crystal; symmetry; system; method; remark; result
clean hexagonal La2O3(0001) after uptake of 11.6 HCl/nm²; -; periodic surface cell, 1.20 nm² in area; r2SCAN+rVV10; a rebuilt layer, which a real surface needn't reach; "valence band maximum of the slab's upper half relative to vacuum -7.38 eV; lowest unoccupied state in the upper half of the slab, referenced to the vacuum level -3.10 eV"
SiH3N(CH3)2* splitting into N(CH3)2* and SiH3* on the (112) facet of tetragonal MoSi2, Si-terminated, with 8.1 Cl per nm² preadsorbed; -; slab area 1.24 × 10⁻¹⁴ cm² per cell; rev-vdW-DF2; "this method missed its lab check on clean surfaces' barriers; the layer has a lower arrangement that the search missed; the surface itself rearranges; the layer rearranges into a higher form than its reference, and a lower one may exist; may include a further rebuilding of the surface; it binds differently on the clean surface"; change in apparent activation energy relative to the clean surface, both measured from the gas phase 3.46 eV
gas-phase reaction CoCp(CO)2 + Si(OH)(OSiH3)3 → Co(OH)(CO)2 + Si(OSiH3)3(cyclo[CHCHCHCHCH]); -; "second reactant: a molecular model of a lone silanol; surface modeled: silica"; r2SCAN-D4//ωB97X-D3(BJ); "not checked against measurements; another of the model's groups binds in the highest saddle, which may lie too low"; singlet TS enthalpy relative to isolated reactants (T = 298 K) 265.0 kJ/mol
reaction Rh(C2H4)2(acac)* → Rh(C2H4)2* + acac* on Rh(111) precovered with 15.9 Zn per nm²; -; 1.57 nm² cell, acac: acetylacetonate; harmonic transition-state theory on optB88-vdW//rev-vdW-DF2; "the same calculation in rev-vdW-DF2 missed its lab check on clean surfaces' barriers; DFT didn't follow the whole path; may be too fast, as any rise to the separated fragments isn't counted"; "200 °C forward rate constant, log10(k/s⁻¹) 5.4; 300 °C forward rate constant, log10(k/s⁻¹) 6.5; 400 °C forward rate constant, log10(k/s⁻¹) 7.4; log₁₀ of the surface reaction probability per collision from the gas phase at 300 °C -2.8"
protolytic elimination of C2H6 from Ga(C2H5)(OH)2 + H2O to form Ga(OH)3 in the gas phase; -; -; ωB97X-D3(BJ); -; "S(TS) − S(separated reactants) at 298 K and 1 bar on the singlet spin surface -147.0 J/(mol K); ΔZPE‡ (singlet, relative to separated reactants) -3.1 kJ/mol"
Al-Sc compound Al3Sc; Pm-3m, cubic; L12 phase, under P = 8 GPa, tensile loading along [100], remaining stress components relaxed, stress and strain referred to the hydrostatically compressed state; r2SCAN meta-GGA; -; true stress at 15% tensile strain 21.3 GPa
step Si2H6* + I* → SiH3SiH2* + HI* on Si-terminated Mo3Si(110) at a pre-existing I coverage of 5.9 per nm²; -; slab area 1.35 × 10⁻¹⁴ cm² per cell; optB88-vdW//rev-vdW-DF2; "the same calculation in rev-vdW-DF2 missed its lab check on clean surfaces' barriers; the barrier may be too high, as the path starts above the reactants' lowest state; the layer rearranges into a higher form than its reference, and a lower one may exist"; reverse reaction barrier with respect to separately adsorbed products 1.22 eV
Ga-Zn-O in the amorphous phase (Ga:Zn at. ratio 1:5); -; O atom (neighbours Zn at 1.94 Å (which has 4 O), Zn at 1.97 Å (4 O), Zn at 2.03 Å (4 O), Zn at 2.07 Å (5 O)), non-defective cell, melt-quench realization 4, spectrum broadened by 1 eV, photon energies calibrated using the experimental ZnO peak; LAK with a full core hole on r2SCAN geometries; "not checked against measurements; a learned potential made the glass"; "O K-edge σ_abs at peak 1 of 3 1.05 Mb; O K-edge XAS peak cross-section (peak 2 of 3) 0.99 Mb; σ_abs at the 3rd of 3 O K-edge peaks 0.38 Mb"
amorphous mixed oxide of indium, gallium and zinc in the atomic proportions 2:3:1; -; "Ga atom (bonded to 4 O; 3.33 Å from the defect) at interstitial H (charge -1; as a hydroxyl; nearest metals Ga at 2.4 Å, Zn at 2.6 Å, In at 2.8 Å, Ga at 3.0 Å and Ga at 3.1 Å)"; r2SCAN meta-GGA; "such values missed their lab check; a learned potential made the glass; metals trap two of the electrons, and in HSE06 such forms are almost never as stable as charge +1; includes a lasting rearrangement of the glass"; "⁷¹Ga C_Q 22.8 MHz; η (EFG) 0.59"
amorphous InGaZnO4 slab bearing 6.9 OH per square nanometer of surface; -; band of the bend of OH bonded to two Zn (one mode per cell) at the reacting site before the step O-H* + SiH3(NiPr2) → O-SiH3* + HNiPr2, computational cell 1.2 nm² in area; DFT (PBEsol); "not checked against measurements; one small patch, and a learned potential made the glass"; integrated IR absorption intensity per cell, polarised along the surface normal 1.5 km/mol
Ni; Fm-3m; in shear on (110) along [001], other stresses relaxed; DFT (PBEsol); "not checked against measurements; in PBEsol an instability sets in before the peak"; shear strain (engineering) at peak stress 30 %
second transition state in the aqueous cleavage of the Si-Si bond of SiH(OH)-Si on an edge of a ten-atom cage cut from silicon and capped with H, as on a (100) face (a cluster model of silicon) by water (helped by H3PO4); -; "3 further explicit waters, etchant at 1 mol/L, associative path; at this point: Si-Si breaks"; B3LYP-D4/C-PCM; -; "d(Si–Si) for the bond to the leaving group 3.499 Å; imaginary-mode frequency νi (magnitude) 38 cm-1"
bare Ru(0001); -; "band of the skeletal bend at Ru bonded to C and 9 Ru (mixed with the skeletal bend at CH2 bonded to C and three Ru; antisymmetric Ru-C stretch of CH2 bonded to C and three Ru; one mode per cell) at the reacting site after the step ZnEt2 → ZnEt* + Et*, 1.0 nm² cell"; rev-vdW-DF2; "not checked against measurements; the product may have lower forms"; integrated IR absorption intensity per cell, polarised along the surface normal 0.0 km/mol
amorphous Ga-Zn oxide (Ga:Zn = 2:1); -; "Ga atom (with a share of the trapped electrons; neighbours O at 1.83, 1.97 and 2.00 Å; nearest metal Ga at 2.46 Å; 2.41 Å from the defect) at interstitial H (charge -1; as a hydroxyl; nearest metals Zn at 2.4 Å, Ga at 2.4 Å, Ga at 2.4 Å, Zn at 2.5 Å and Ga at 2.6 Å)"; r2SCAN ΔSCF; "not checked against measurements; a learned potential made the glass; metals trap two of the electrons; includes a lasting rearrangement of the glass; without the cell's charged background, about 0.2 eV higher per unit of positive charge"; gallium 2p core-level binding energy minus its mean value in the film without defects -0.38 eV
In-Ga-O in the amorphous phase (In:Ga at. ratio 2:1); -; "Ga atom (bonded to 4 O; 3.91 Å from the defect) at an O vacancy holding two H (charge +2; as one H on metal and a hydroxyl; the missing O was bonded to 1 In and 2 Ga; nearest metals Ga at 1.8 Å, Ga at 2.0 Å, In at 2.6 Å, In at 3.3 Å and In at 3.3 Å)"; HSE06 on r2SCAN geometries; "such values missed their lab check; a learned potential made the glass; includes a lasting rearrangement of the glass"; ⁷¹Ga C_Q 21.9 MHz
3C-SiC; -; Sn(C), charge state +2, 2 unpaired electrons, free-carrier scattering neglected, defect concentration 1 × 10²⁰ cm⁻³; r2SCAN + T-matrix and Boltzmann transport; "this method missed its lab check on dopants that give free carriers; leaves out scattering by the defect's spin or reorientation; rough, as its electronic state depends on the k-points"; "mean rate of pure mass-difference scattering of phonons by defects at 2 THz 1.2 ns⁻¹; mean rate of pure mass-difference scattering of phonons by defects at 3 THz 10 ns⁻¹; mean rate of pure mass-difference scattering of phonons by defects at 4 THz 79 ns⁻¹; mean rate of pure mass-difference scattering of phonons by defects at 6 THz 300 ns⁻¹; mean rate of pure mass-difference scattering of phonons by defects at 8 THz 83 ns⁻¹; mean rate of pure mass-difference scattering of phonons by defects at 12 THz 73 ns⁻¹"